{"compound": "O vacancy near the interface of a-Al2O3 on ML WSe2", "system": "5.5 Å from interface 2 in a-Al2O3, coordinated by 3 Al", "method": "TASK", "remark": "one site in one model; a metastable level in HSE06; includes a wider rearrangement of the stack; an unsure charge correction; a lower structure may be missing; the same calculation in HSE06 missed its lab check", "ε(+2/+1) − E_VBM (monolayer WSe2) [eV]": 1.37}